Simulation summary

1. a-GaF₃, reaction Ga* + 3 F* + 3 SiCl4(g) → Ga vacancy + GaCl3(g) + 3 SiFCl3(g) at a top Ga atom (originally bonded to 5 F), 1.39 nm² cell: RPBE//r²SCAN+rVV10 (remark: r2SCAN+rVV10 missed its lab check on which materials etch; one site of one small amorphous model) overall reaction energy per atom removed -0.78 eV
2. alpha-aluminum(III) oxide, Fe substituting for Al, charge 0, spin 5/2, about C3 symmetry, nucleus: Al with 6 O at 1.85 to 1.97 Å, 3.56 Å from the atom with the most spin, mean of 3 alike: DD-PBE0 on HSE06 geometries (remark: the isotropic part lacks core polarization) isotropic ²⁷Al HFCC 0.72 MHz, ²⁷Al anisotropic hyperfine constant b (A∥ = a + 2b) 0.48 MHz
3. NiAl (Pm-3m), free-standing 0.43 nm thick (100) film, 3 atomic layers, both faces Al-terminated, 300 K, current along [011]: RPBE on rescaled r²SCAN geometries (remark: not checked against measurements) width-normalized ballistic conductance 8.01 G₀/nm, G_ballistic/A 1.42 ×10¹⁵ S/m², ratio of ballistic conductance per cross-sectional area to that of the bulk 1.42, CRTA conductivity divided by the bulk value at identical τ 1.41
4. amorphous InGaZnO4 (cooled at 270 K/ps), O atom (bonded to 2 Ga and 1 Zn; 3.64 Å from the defect) at an O vacancy (charge +2; the missing O was bonded to 1 In and 2 Zn; nearest metals Zn at 2.6 Å, Zn at 2.7 Å, In at 3.1 Å, Zn at 3.5 Å and Ga at 3.6 Å): LAK on r²SCAN geometries (remark: such values missed their lab check; a learned potential made the glass; includes a lasting rearrangement of the glass) ¹⁷O QCC (C_Q) 3.87 MHz
5. bare (0001)-oriented ruthenium surface, Si atom (in SiH; bonded to H, and to 3 Ru of the surface) of reacted SiH2 (split into SiH (on Ru) and H (on Ru)), coverage 0.99 per nm²: r²SCAN ΔSCF on r²SCAN+rVV10 geometries (remark: its lab check passed, but had no case like this; other products may be lower) Si 2p3/2 BE (vs. EF, one-point calibration to experiment) 98.76 eV
6. (111)-oriented bixbyite In₂O₃ hydroxylated to 3.4 bridging OH per nm² and then covered with 2.3 adsorbed HF per nm², 1.78 nm² cell: r²SCAN+rVV10 (remark: a rebuilt layer, which a real surface needn't reach) q_H from Bader charge analysis, averaged over added H with 1 O in the first coordination shell 0.63 e, average H–O distance for added H with 1 bonded O neighbours 0.982 angstrom
7. the reaction BH3* + F* → BH2* + HF* on Mo(321): rev-vdW-DF2 (remark: this method missed its lab check) ΔE‡ from the separately adsorbed reactants 1.74 eV
8. gas-phase dissociative ionization e⁻ + Nb(vinyl)Cl4 → NbCl4⁺ + C2H3 + 2 e⁻: ωB97M-V//ωB97X-D3(BJ) (remark: not checked against measurements) thermochemical onset at 0 K 9.82 eV
9. gaseous Ni(CO)3(NH3), name: amminetricarbonylnickel: binary-encounter-Bethe (BEB) theory on Hartree-Fock orbitals with an ωB97M-V threshold (remark: not checked against measurements; its ionization threshold is unsure; Hartree-Fock's electronic state may differ from DFT's) total electron ionization cross section at 8 eV 0.0976 Å², total electron ionization cross section at 10 eV 0.429 Å², total electron ionization cross section at 12 eV 0.827 Å², total electron ionization cross section at 15 eV 1.49 Å², total electron ionization cross section at 20 eV 3.30 Å², total electron ionization cross section at 30 eV 7.51 Å²
10. cubic ScAl (Pm3̄m), Cl hopping between interstitial positions: r2SCAN (remark: not checked against measurements) migration energy for three-dimensional diffusion excluding zero-point energy 1.43 eV, zero-point-corrected energy barrier to three-dimensional migration 1.41 eV
11. Cu2O(100) with 5.6 bridging OH per nm² (a model of copper's native oxide), inhibitor layer of acetic acid (bound by AcOH + OH* → C2H3O2* + H2O), 1.43 nm² cell: rev-vdW-DF2//r²SCAN+rVV10 (remark: r2SCAN+rVV10 missed its lab check on layers' densities and losses) differential reaction energy per molecule between coverages of 4.2 and 4.9 nm⁻² -0.14 eV, differential reaction energy per molecule between coverages of 4.9 and 5.6 nm⁻² -0.05 eV
12. additional F atom in a-Ti₄₂Si₈N₅₀, in one cell, at the highest saddle of the easiest endless path, with nearby atoms Ti 1.97, Ti 2.01, N 2.15, N 2.25 Å away: r2SCAN (remark: a learned potential made the glass) q_Bader(F) -0.77 e, est. partial vol. of F 11.3 Å³, change in the cell's magnetic moment on adding F 1.53 μB, largest displacement of any host atom (here N) 0.56 angstrom
13. [MoF₃(H₂O)₃] + F⁻ = [MoF₄(H₂O)₂]⁻ + H₂O in water: ωB97M-V/SMD//B3LYP-D4 with no outer waters (remark: this method missed its lab check; the method's mean absolute error on like measurements is 8.1 log units) lg K for complex formation at 25 °C 13.5, ΔG°_rxn(25 °C) -77.0 kJ/mol
14. Be-doped tetragonal (P42/nmc) Hf₀.₅Zr₀.₅O₂ with Be on 6.25% of cation sites and compensating vacancies on 3.12% of O sites, stress-free, one quasi-random Hf15Zr15Be2O62 cell: r2SCAN (remark: the same calculation in r2SCAN+rVV10 missed its lab check; the tetragonal cell is distorted, and is tetragonal only on average; functionals disagree widely) mean static dielectric constant at fixed strain 24.9, lowest principal static dielectric constant at constant strain 18.2, intermediate principal value of the clamped static dielectric tensor 26.2, highest principal static relative permittivity at constant strain 30.2
15. surface reaction CH₃NHCH₂* → CH₃NHCH* + H* on the Si-terminated MnP-type RhSi(011) surface (axes b < a < c): rev-vdW-DF2 (remark: not checked against measurements) energy of reaction with all species adsorbed separately 0.34 eV
16. solid Ga(C8H19Sb)(tBu)3 (C8H19Sb has SMILES C[CH2][Sb]([CH2]C)[C](C)(C)C), molecular crystal, space group P21/c, 4 formula units per primitive cell: r²SCAN+rVV10//rev-vdW-DF2 (remark: the same calculation in rev-vdW-DF2 missed its lab check on differences between like compounds) electronic sublimation energy (no vibrational corrections) 129.3 kJ/mol, ΔH_sub(298 K) estimated as ΔE_static − 2RT 124.4 kJ/mol